With r2SCAN meta-GGA, we obtain for tetragonal LiHg<sub>2</sub>InS<sub>4</sub> (space group I-4) a net magnetization of 0.00 μ_B/atom.

Calculations on tetragonal TlCa<sub>2</sub>Mo<sub>2</sub>ReO<sub>12</sub> (space group I4<sub>1</sub>/a) with r2SCAN meta-GGA yield a formation energy per atom of -2.35 eV per atom.

With r2SCAN+rVV10, we obtain for cubic CsAcTi<sub>2</sub>O<sub>6</sub> (space group Pm-3m) a V/N of 12.8 A^3/atom.

Calculations on a (0001)-oriented surface of hexagonal PbMgAl<sub>2</sub>Mo<sub>3</sub>O<sub>11</sub> (space group P6<sub>3</sub>mc) with r2SCAN meta-GGA (remark: may be polar) yield an E<sub>surf</sub> of 1.11 J/m².

Calculations on monoclinic AgAuSe<sub>2</sub> (space group C2/m) with r2SCAN+rVV10 yield a formation energy per atom of -0.11 eV per atom.

Calculations on triclinic W<sub>7</sub>S<sub>30</sub> (space group P1) with r2SCAN meta-GGA yield a r2SCAN electronic dielectric constant of 6.81.

With r2SCAN meta-GGA, we obtain for a (120)-oriented surface of orthorhombic CdZnSiO<sub>4</sub> (space group Pnma) an E<sub>surf</sub> of 0.87 J/m².

With r2SCAN meta-GGA, we obtain for trigonal MnSiTe<sub>3</sub> (space group P-31c) a net magnetization of 0.80 μ_B/atom.

With r2SCAN meta-GGA, we obtain for triclinic ordered Ge<sub>0.75</sub>Si<sub>1.25</sub>B<sub>5</sub> (space group P1) a V/N of 10.7 A^3/atom.

Calculations on tetragonal BaLa<sub>3</sub>SbTe<sub>3</sub> (space group P4/mmm) with r2SCAN+rVV10 yield a formation energy per atom of -1.81 eV per atom.

With r2SCAN meta-GGA, we obtain for the (001) surface of Lu2Si3O3N4 (space group P-421m) an E<sub>surf</sub> of 1.85 J/m².

Calculations on Cu3PO4 (space group P-3m1) with r2SCAN+rVV10 yield a net magnetization of 0.00 μ_B/atom.

Calculations on cubic Ag<sub>3</sub>Si<sub>5</sub>As<sub>6</sub> (space group I-43m) with r2SCAN+rVV10 yield a ρ of 5.28 g/cm3, an energy above the lowest-energy combination of other phases of 69 meV per atom and an E<sub>coh</sub> per atom of 3.73 eV per atom.

Calculations on 2H-molybdenum(IV) sulfide with r2SCAN+D4 yield a Wulff shape elongation of 1, a flatness of the crystal's equilibrium form of 8.8, a fractional area of the dominant set of symmetry-equivalent faces on the Wulff polyhedron of 82 % and a Wulff-averaged surface energy of 0.43 J/m².

Calculations on orthorhombic La<sub>4</sub>Cu<sub>2</sub>O<sub>4</sub>(SO<sub>4</sub>)Se<sub>2</sub> (space group Ccce) with r2SCAN meta-GGA yield a ρ of 6.11 g/cm3 and an E<sub>coh</sub> per atom of 5.78 eV per atom.

With r2SCAN+rVV10, we obtain for HfGeSe3 (space group R-3) a V/N of 24.8 A^3/atom.

With r2SCAN meta-GGA, we obtain for hexagonal Sc<sub>3</sub>B<sub>4</sub>Cl (space group P-6m2) a ρ of 3.72 g/cm3, an energy above the lowest-energy combination of other phases of 37 meV per atom, an E<sub>coh</sub> per atom of 5.86 eV per atom and a total density of states (TDOS) at E<sub>F</sub> of 0.24 per eV per atom.

With r2SCAN meta-GGA, we obtain for ZrNbMn2FeSi (space group Cmc21) a bulk elastic modulus of 150 GPa.

Calculations on triclinic CuIn<sub>5</sub>Al<sub>4</sub>F<sub>30</sub> (space group P-1) with HSE06 hybrid DFT yield a calculated energy gap of 4.16 eV.

Calculations on monoclinic TlV<sub>3</sub>O<sub>8</sub> (space group P2/c) with r2SCAN+rVV10 yield a formation energy per atom of -2.30 eV per atom.

With r2SCAN meta-GGA, we obtain for cubic trivanadium silicide (elements: metals) a lowest E<sub>f</sub> (antisite pair) of 1.49 eV.

Calculations on the (01-18) surface of EuHg7Zn8Se8S8 (space group R3m) with r2SCAN+rVV10 yield an E<sub>surf</sub> of 0.46 J/m².

With r2SCAN+rVV10, we obtain for AcP (space group Fm-3m) an elastic shear modulus of 45 GPa and a tensile modulus of 112 GPa.

Calculations on rhombohedral CsKSn<sub>2</sub>O<sub>3</sub> (space group R32) with r2SCAN meta-GGA yield a formation energy per atom of -1.57 eV per atom.